Computed values

HSE gives the (110) surface of Sc2Zr2O7 in C2/m (5.3 Å film) an electron affinity of 2.44 eV.
BEEF-vdW predicts that a (100) slab of K$_2$Sn$_3$Te$_5$ in C2/m (6.8 Å film) has an electron affinity of 3.58 eV.
HISS predicts that the (001) surface of low-temperature orthorhombic NaCN in Pmmn (4.9 Å film) has an electron affinity of 1.63 eV.
GGA-PBEsol gives a (010) slab of Cu$_2$CdGeSeTe$_3$ in Cm (12.8 Å film) an electron affinity of 4.48 eV.
HISS predicts that a (010) film of YAlO3 (about 11 Å thick (on the ordered crystal's own axes), with S for the outermost O) has an electron affinity of 3.85 eV.
HSE predicts that the (010) surface of Sr2PbSnO6 in P21/c (5.9 Å film) has an electron affinity of 3.46 eV.
HSE12 predicts that a (101) slab of CuAlSe$_2$ in P4$_2$/m (16.7 Å film) has an electron affinity of 3.20 eV.
HSE gives the (010) surface of Sc3Ga2N5 in Immm (4.4 Å film) an electron affinity of 2.21 eV.
PBEsol+D3 predicts that a thin film exposing the (110) face of Ba$_2$AuSb (about 12 Å thick (on the ordered crystal's own axes)) has an electron affinity of 2.65 eV.
GGA-PBEsol gives the (010) surface of InAl2NAs2 in Cm (3.7 Å film) an electron affinity of 3.96 eV.
HISS gives a nanosheet of SbAsO$_3$ in P2$_1$/c (3 layers) an electron affinity of 1.58 eV.
GGA-PBEsol predicts that the (001) surface of LiCrGe2O6 in C2/c (10.2 Å film) has an electron affinity of 5.17 eV.
HSE06+D3 predicts that a nanosheet of RhTeBr in C2/m (1 layer) has an electron affinity of 4.10 eV.
r2SCAN+D3(BJ)-ATM gives a neutral vacancy on the S sublattice (VS) (site 2 of 3) in a sheet of Bi$_5$SbS$_3$Te$_6$ (30-atom cell) (remark: doubtful: the cells may differ in a second way, such as a distortion that only some of them made, so their differences needn't come from the stated change) an electron affinity of 4.15 eV.
r²SCAN predicts that a nanosheet of HfZrTi$_2$Se$_8$ has an electron affinity of 5.40 eV.
GGA-PBEsol predicts that a (100) slab of Li$_2$RaSnSe$_4$ in I$\bar{4}$2m (3.6 Å film) has an electron affinity of 3.83 eV.